Computed values

ZrFe2Si2 (I4/mmm) by GGA-PBEsol → elastic shear modulus 95 GPa, elastic modulus (E) 246 GPa
paolovite (Pd2Sn) by r²SCAN → elastic shear modulus 22 GPa, elastic modulus (E) 63 GPa
GdRuO3 (Cmcm) by r²SCAN → elastic shear modulus 81 GPa, elastic modulus (E) 217 GPa
Al2O3 (C2/m) by r²SCAN → elastic shear modulus 61 GPa, elastic modulus (E) 156 GPa [measured: Al2O3 (phase not stated): shear modulus 165 GPa (ceramic), Young's modulus 400 GPa (bulk value)]